Computed values

MoRuIrO6 [P3m1, No. 156]
functional: PET-OMat-S (machine-learned potential)
lowest optical phonon at the zone centre (negative if imaginary): 144.6 cm⁻¹